Calculated properties

[G0W0@ωB97X-D3(BJ)//ωB97X-D3(BJ)] gaseous AlMe2(hfac), name: (hexafluoroacetylacetonato)dimethylaluminium (remark: not checked against measurements): binding energy of occupied level 2 (counted from the highest, with levels of like energy grouped) = 10.9 eV, binding energy of occupied level 3 (counted from the highest, with levels of like energy grouped) = 11.7 eV, binding energy of occupied level 4 (counted from the highest, with levels of like energy grouped) = 12.0 eV, binding energy of occupied level 5 (counted from the highest, with levels of like energy grouped) = 13.6 eV, binding energy of occupied level 6 (counted from the highest, with levels of like energy grouped) = 13.7 eV, binding energy of occupied level 7 (counted from the highest, with levels of like energy grouped) = 13.7 eV
[G0W0@ωB97X-D3(BJ)//ωB97X-D3(BJ)] gaseous ZnEtF, name: ethylfluorozinc (remark: not checked against measurements): binding energy of occupied level 2 (counted from the highest, with levels of like energy grouped) = 12.9 eV, binding energy of occupied level 3 (counted from the highest, with levels of like energy grouped) = 13.0 eV, binding energy of occupied level 4 (counted from the highest, with levels of like energy grouped) = 13.2 eV, binding energy of occupied level 5 (counted from the highest, with levels of like energy grouped) = 13.4 eV, binding energy of occupied level 6 (counted from the highest, with levels of like energy grouped) = 13.7 eV, binding energy of occupied level 7 (counted from the highest, with levels of like energy grouped) = 14.9 eV
[G0W0@ωB97X-D3(BJ)//ωB97X-D3(BJ)] gaseous Zn(NEtMe)2, name: bis(ethylmethylamido)zinc (remark: not checked against measurements): binding energy of occupied level 2 (counted from the highest, with levels of like energy grouped) = 10.9 eV, binding energy of occupied level 3 (counted from the highest, with levels of like energy grouped) = 11.5 eV, binding energy of occupied level 4 (counted from the highest, with levels of like energy grouped) = 12.4 eV, binding energy of occupied level 5 (counted from the highest, with levels of like energy grouped) = 12.5 eV, binding energy of occupied level 6 (counted from the highest, with levels of like energy grouped) = 13.2 eV, binding energy of occupied level 7 (counted from the highest, with levels of like energy grouped) = 13.3 eV
[G0W0@ωB97X-D3(BJ)//ωB97X-D3(BJ)] gaseous GaCl2(NiPr2), name: dichloro(diisopropylamido)gallium (remark: not checked against measurements): binding energy of occupied level 2 (counted from the highest, with levels of like energy grouped) = 11.1 eV, binding energy of occupied level 3 (counted from the highest, with levels of like energy grouped) = 11.5 eV, binding energy of occupied level 4 (counted from the highest, with levels of like energy grouped) = 11.7 eV, binding energy of occupied level 5 (counted from the highest, with levels of like energy grouped) = 11.9 eV, binding energy of occupied level 6 (counted from the highest, with levels of like energy grouped) = 12.2 eV, binding energy of occupied level 7 (counted from the highest, with levels of like energy grouped) = 12.4 eV
[G0W0@ωB97X-D3(BJ)//ωB97X-D3(BJ)] gaseous Mg(OEt)2, name: diethoxomagnesium (remark: not checked against measurements): binding energy of occupied level 2 (counted from the highest, with levels of like energy grouped) = 13.0 eV, binding energy of occupied level 3 (counted from the highest, with levels of like energy grouped) = 13.2 eV, binding energy of occupied level 4 (counted from the highest, with levels of like energy grouped) = 14.0 eV, binding energy of occupied level 5 (counted from the highest, with levels of like energy grouped) = 15.3 eV, binding energy of occupied level 6 (counted from the highest, with levels of like energy grouped) = 15.5 eV, binding energy of occupied level 7 (counted from the highest, with levels of like energy grouped) = 15.7 eV
[G0W0@ωB97X-D3(BJ)//ωB97X-D3(BJ)] gaseous AlCl(NMe2)2, name: chlorobis(dimethylamido)aluminium (remark: not checked against measurements): binding energy of occupied level 2 (counted from the highest, with levels of like energy grouped) = 9.1 eV, binding energy of occupied level 3 (counted from the highest, with levels of like energy grouped) = 11.6 eV, binding energy of occupied level 4 (counted from the highest, with levels of like energy grouped) = 11.9 eV, binding energy of occupied level 5 (counted from the highest, with levels of like energy grouped) = 12.0 eV, binding energy of occupied level 6 (counted from the highest, with levels of like energy grouped) = 12.4 eV, binding energy of occupied level 7 (counted from the highest, with levels of like energy grouped) = 13.2 eV
[G0W0@ωB97X-D3(BJ)//ωB97X-D3(BJ)] gaseous GaMe2(hmds), name: (bis(trimethylsilyl)amido)dimethylgallium (remark: not checked against measurements): binding energy of occupied level 2 (counted from the highest, with levels of like energy grouped) = 9.9 eV, binding energy of occupied level 3 (counted from the highest, with levels of like energy grouped) = 10.1 eV, binding energy of occupied level 4 (counted from the highest, with levels of like energy grouped) = 10.6 eV, binding energy of occupied level 5 (counted from the highest, with levels of like energy grouped) = 11.4 eV, binding energy of occupied level 6 (counted from the highest, with levels of like energy grouped) = 11.4 eV, binding energy of occupied level 7 (counted from the highest, with levels of like energy grouped) = 11.7 eV
[G0W0@ωB97X-D3(BJ)//ωB97X-D3(BJ)] gaseous SbHF2, name: difluorohydridoantimony (remark: not checked against measurements): binding energy of occupied level 2 (counted from the highest, with levels of like energy grouped) = 14.0 eV, binding energy of occupied level 3 (counted from the highest, with levels of like energy grouped) = 14.5 eV, binding energy of occupied level 4 (counted from the highest, with levels of like energy grouped) = 14.8 eV, binding energy of occupied level 5 (counted from the highest, with levels of like energy grouped) = 15.3 eV, binding energy of occupied level 6 (counted from the highest, with levels of like energy grouped) = 15.7 eV, binding energy of occupied level 7 (counted from the highest, with levels of like energy grouped) = 16.0 eV
[G0W0@ωB97X-D3(BJ)//ωB97X-D3(BJ)] gaseous In(dmae), name: (2-dimethylaminoethoxo)indium (remark: not checked against measurements): binding energy of occupied level 2 (counted from the highest, with levels of like energy grouped) = 8.9 eV, binding energy of occupied level 3 (counted from the highest, with levels of like energy grouped) = 9.4 eV, binding energy of occupied level 4 (counted from the highest, with levels of like energy grouped) = 10.6 eV, binding energy of occupied level 5 (counted from the highest, with levels of like energy grouped) = 12.8 eV, binding energy of occupied level 6 (counted from the highest, with levels of like energy grouped) = 13.1 eV, binding energy of occupied level 7 (counted from the highest, with levels of like energy grouped) = 13.7 eV
[G0W0@ωB97X-D3(BJ)//ωB97X-D3(BJ)] gaseous SnCl3(StBu), name: (tert-butanethiolato)trichlorotin (remark: not checked against measurements): binding energy of occupied level 2 (counted from the highest, with levels of like energy grouped) = 11.1 eV, binding energy of occupied level 3 (counted from the highest, with levels of like energy grouped) = 11.8 eV, binding energy of occupied level 4 (counted from the highest, with levels of like energy grouped) = 12.2 eV, binding energy of occupied level 5 (counted from the highest, with levels of like energy grouped) = 12.8 eV, binding energy of occupied level 6 (counted from the highest, with levels of like energy grouped) = 13.0 eV, binding energy of occupied level 7 (counted from the highest, with levels of like energy grouped) = 13.7 eV
[G0W0@ωB97X-D3(BJ)//ωB97X-D3(BJ)] gaseous TeCl(NEt2), name: chloro(diethylamido)tellurium (remark: not checked against measurements): binding energy of occupied level 2 (counted from the highest, with levels of like energy grouped) = 9.1 eV, binding energy of occupied level 3 (counted from the highest, with levels of like energy grouped) = 10.9 eV, binding energy of occupied level 4 (counted from the highest, with levels of like energy grouped) = 11.6 eV, binding energy of occupied level 5 (counted from the highest, with levels of like energy grouped) = 12.0 eV, binding energy of occupied level 6 (counted from the highest, with levels of like energy grouped) = 12.4 eV, binding energy of occupied level 7 (counted from the highest, with levels of like energy grouped) = 12.8 eV
[G0W0@ωB97X-D3(BJ)//ωB97X-D3(BJ)] gaseous GaCl2(OtBu), name: (tert-butoxo)dichlorogallium (remark: not checked against measurements): binding energy of occupied level 2 (counted from the highest, with levels of like energy grouped) = 11.9 eV, binding energy of occupied level 3 (counted from the highest, with levels of like energy grouped) = 12.2 eV, binding energy of occupied level 4 (counted from the highest, with levels of like energy grouped) = 12.5 eV, binding energy of occupied level 5 (counted from the highest, with levels of like energy grouped) = 12.9 eV, binding energy of occupied level 6 (counted from the highest, with levels of like energy grouped) = 13.2 eV, binding energy of occupied level 7 (counted from the highest, with levels of like energy grouped) = 13.5 eV